Calculated properties

rhombohedral sodium niobium oxide (R3c), N dopant on an O site, on 1 of 18 sublattice sites
functional: GGA-PBE
net μ_spin per cell: 1 μ_B
highest spin moment of any atom: 0.514 μ_B

monoclinic ordered Ge₁.₅Si₁.₅N₄ (Pm), Sb dopant on a Si site (site 3 of 3), on 1 of 6 sublattice sites
functional: SCAN
remark: doubtful
net μ_spin per cell: 0.500 μ_B
highest spin moment of any atom: 0.110 μ_B

monoclinic LaLuF₆ (P2/m), Hf dopant on a La site, on 1 of 4 sublattice sites
functional: GGA-PBEsol
net μ_spin per cell: 1 μ_B
highest spin moment of any atom: 0.303 μ_B

monoclinic MgMnO₂ (C2/m), neutral Mn antisite on the Mg site, 32-atom simulation cell
functional: GGA-PBEsol
net μ_spin per cell: 4.999 μ_B
highest spin moment of any atom: 4.361 μ_B

calcite-type cobalt(II) carbonate, Cu dopant on a Co site, on 1 of 8 sublattice sites
functional: GGA-PBEsol
remark: doubtful: the moment doesn't fit the electron count, so bands are partly filled on this k-mesh
net μ_spin per cell: 3.794 μ_B
highest spin moment of any atom: 2.562 μ_B

tetragonal BaSrZrTiO₆ (I-4), Y dopant on a Zr site, on 1 of 4 sublattice sites
functional: GGA-PBEsol
remark: doubtful: the run may have ended in a false, metastable or unconverged electronic or spin state
net μ_spin per cell: 0.003 μ_B
highest spin moment of any atom: 0.000 μ_B

trigonal InGa₃Al₂P₆ (P3m1), neutral vacant P site (site 3 of 6), 36-atom simulation cell
functional: PBEsol+D3
remark: doubtful
net μ_spin per cell: 0.245 μ_B
highest spin moment of any atom: 0.047 μ_B

rhombohedral magnesium germanium nitride (MgGeN₂) (R3m), C dopant on a N site (next to 1 Ge), on 1 of 32 sublattice sites
functional: GGA-PBE
remark: doubtful: the moment doesn't fit the electron count, so bands are partly filled on this k-mesh
net μ_spin per cell: 1.25 μ_B
highest spin moment of any atom: 0.430 μ_B